Crystal; Symmetry; Case; Functional; Remark; Result
tetragonal Fe5Cr2; I4/mmm, no. 139; (101) slab, t_film = 8.4 Å; PBEsol; doubtful; "density of states within about 0.2 eV of the Fermi energy 0.948 states/eV per atom; degree of spin polarisation around EF -5.67 %; largest local spin magnetic moment μ_spin 2.790 μB"
Mn2Ni9Sb; P4/mmm; Pb substituting for Sb, 1 in 4; BEEF-vdW; -; "density of states within about 0.4 eV of the Fermi energy 0.918 states/eV per atom; degree of spin polarisation around EF -0.39 %; M_tot per cell 40.03 μB; largest local spin magnetic moment μ_spin 3.282 μB"
B2 PdAl; Pm-3m; Sn substituting for Pd, 12.5% Sn; WC; -; density of states within about 0.4 eV of the Fermi energy 0.242 states/eV per atom
Hf2Zr2C3; P-1; neutral Zr vacancy, 28-atom cell; HSE06; -; density of states within about 0.4 eV of the Fermi energy 0.254 states/eV per atom
Sc4ZrRh; C2/m; -; BEEF-vdW; -; density of states within about 0.2 eV of the Fermi energy 1.024 states/eV per atom
trigonal Zn2Au2MgBa; P-3m1, no. 164; (10-10) slab, t_film = 3.9 Å; HISS; -; calculated energy gap 0.0 eV
RbKAuP; Amm2; Ge substituting for P (6-fold site), 1 in 8; DD-PBE0; -; "calculated largest Eg near the Fermi energy 1.241 eV; calculated energy gap between occupied and unoccupied states 1.241 eV; M_tot per cell 1 μB; largest local spin magnetic moment μ_spin 0.230 μB"
SbAs5S3Se6; Cm; -; rev-vdW-DF2; -; calculated energy gap 0.2 eV
monoclinic BiCdS2Cl; C2/m, no. 12; I_{Cl} defect, 1 out of 6; LC-ωPBE; -; "calculated largest Eg near the Fermi energy 7.231 eV; calculated energy gap between occupied and unoccupied states 7.231 eV"
Hf2CrN3; Immm; (001) surface, 9.2 Å film; PET-OMat-S (machine-learned potential); -; surface energy per unit area 2.2 J m⁻²
Co2PtNi2Al5; P4/mmm; (101) surface, 8.3 Å film; r2SCAN; -; "density of states within about 0.2 eV of the Fermi energy 0.398 states/eV per atom; degree of spin polarisation around EF 15.31 %; largest local spin magnetic moment μ_spin 1.784 μB"
monoclinic ordered GaTe0.5S0.5; C2/m, no. 12; -; GLLB-SC; -; harmonic mean of the directional hole effective masses 0.379 m₀
LaMg3; -; thin (0001)-oriented layer, approx. thickness 8 Å, Cd instead of the outermost La; r2SCAN; -; electron work function 3.4 eV
monoclinic Ru6Mo; C2/m, no. 12; (100) slab, t_film = 8.4 Å; r2SCAN; -; surface energy per unit area 3.1 J m⁻²
tetragonal GaCuPt2; I4/mmm, no. 139; (100) slab, t_film = 4.0 Å; LDA; -; electron work function 5.3 eV
Ga2AlN2As; P3m1; -; r2SCAN; -; "a 3.402 Å; length of lattice vector c 17.15 Å"
monoclinic Sc3GeTe2; C2/c, no. 15; -; r2SCAN; -; "a 7.144 Å; b lattice parameter 12.20 Å; length of lattice vector c 7.039 Å"
orthorhombic HfNAt; Pmmn, no. 59; -; PET-MAD-S 1.6+D3(BJ) (machine-learned potential); -; formation energy -1.6 eV atom⁻¹
tetragonal Ni2RhHf; P4/mmm, no. 123; -; PBEsol+DMFT; -; "maximum PM-phase persistent d-shell moment 0.157 μB; largest instantaneous d-shell magnetic moment 1.188 μB"
PdCuAl2; Fm-3m; -; PBEsol; -; "density of states within about 0.2 eV of the Fermi energy 0.206 states/eV per atom; average band velocity magnitude at EF 11.87 10⁵ m/s"
tetragonal MoW2Ge2Si4; I4mm, no. 107; W_{Ge}^{0} defect (next to 4 Mo, 5 Si and 1 W), 36-atom cell, chemical potentials of the pure elements; BEEF-vdW; doubtful: it includes the strain energy of another functional's geometry; formation enthalpy 2.7 eV
monoclinic Lu3LaTe2SeS; Pm, no. 6; -; r2SCAN; -; "theoretical density 8.355 g/cm³; mean distance to the closest neighbouring atom 2.788 Å; a 7.237 Å; b lattice parameter 4.072 Å; length of lattice vector c 7.329 Å; conventional-cell β 108.6 °"
rhombohedral MoTi4C4N; R-3m, no. 166; W_{Mo} defect, 1 out of 4; SG4; -; density of states within about 0.4 eV of the Fermi energy 0.335 states/eV per atom
monoclinic Cu2Co; P2/m, no. 10; (001) slab, t_film = 18.5 Å; HSE06; doubtful: it includes the strain energy of another functional's geometry; surface energy per unit area 1.7 J m⁻²
monoclinic Pb4MgSe5; C2/m, no. 12; (100) slab, t_film = 18.3 Å; PBEsol; -; electron affinity (EA) 3.6 eV
tetragonal Sc4SbTe3; I4/mmm, no. 139; (100) slab, t_film = 11.6 Å; HISS; -; density of states within about 0.2 eV of the Fermi energy 0.498 states/eV per atom
YBiCl6; C2; Se substituting for Cl (site 2 of 3), 1 in 24; r²SCAN+D3(BJ); -; M_tot per cell 1 μB
Bi3SnAu3; -; thin (10-11)-oriented layer, slab thickness of about 14 Å, surface indexed in the ordered cell; HSEsol; -; electron work function 4.1 eV
SrSnS2; Cm; (010) surface, 8.8 Å film; MS2; -; ionisation energy 3.6 eV
Y2Ir3Rh; R-3m; -; LDA; -; density of states within about 0.4 eV of the Fermi energy 0.705 states/eV per atom
rhombohedral Ti8C4NO3; R-3m, no. 166; Vac_{Ti}^{0} defect (next to 3 C, 1 N and 2 O), 32-atom cell, chemical potentials of the pure elements; HSE06; doubtful: it includes the strain energy of another functional's geometry; formation enthalpy 4.2 eV
orthorhombic ordered Sn0.5Ge0.5N; Ima2, no. 46; -; r²SCAN+D3(BJ); -; V/N 14 Å³/atom